Simulation summary

formula, case, functional, remark, mean absolute ¹¹⁵In quadrupolar coupling constant C_Q averaged over 8 quenched samples [MHz], "site-averaged absolute QCC (C_Q) of In-115, minimum among 8 quenched structures [MHz]", "site-averaged absolute QCC (C_Q) of In-115, maximum among 8 quenched structures [MHz]", 1σ spread of the average magnitude of the ¹¹⁵In nuclear quadrupole coupling constant (C_Q) over 8 quenched structures [MHz]
a-In–Ga–Zn–O with cation ratio In:Ga:Zn = 1:3:6, pristine, HSE06 on r2SCAN geometries, "such values missed their lab check, which had only other elements; a learned potential made the glass", 219, 189, 278, 33